[hybrid DFT (HSE06)] EuCa2Zn2 in Cmmm, orthorhombic: volume = 32.2 Å^3/atom
[DFT (PBEsol)] SrMgTe2 in R-3m, rhombohedral: ΔE_f = -1.25 eV per atom